First-principles data

WMoS4 [Pm] / PBE+D3(BJ) / E_form -1.0 eV atom⁻¹
fluorite-type MgF2 / PET-MAD-S 1.6 (machine-learned potential) / E_form -3.7 eV atom⁻¹ [experimental value: MgF2 (P42/mnm): formation enthalpy -1124 kJ/mol (298 K, fluorine bomb calorimetry)]
monoclinic CuBr2 [P2_1/c] / SCAN (remark: doubtful: it includes the strain energy of another functional's geometry) / E_form -0.4 eV atom⁻¹ [experimental value: CuBr2 (C2/m): formation enthalpy -140 kJ/mol (single crystal, 298.15 K)]
trigonal HfNb3Al2C2 [P3m1] / PBE / E_form -0.6 eV atom⁻¹